DFT results

Crystal, System, Method, Remark, C 1s core-level shift (CLS) referenced to C with 3 H and one In as bonded neighbors in the free TMIn molecule [eV]
Si(100)-(2×1):Cl with Cl–Si–Si–Cl dimers, "C atom (in C2H6In; bonded to 3 H and In; one of 2 alike) of reacted InMe3 (split into C2H6ClIn (with Cl from the slab, with no bond to the surface) and CH3 (on Si)), coverage 0.85 per nm²", PBEsol ΔSCF on r2SCAN+rVV10 geometries, not checked against measurements; other products may be lower, -0.27